Calculated properties

Crystal & Space group & Method & E$_{form}$ [eV per atom] \\
\hline
K2Mg3Cl8 & R-3m & r2SCAN+rVV10 & -2.25 \\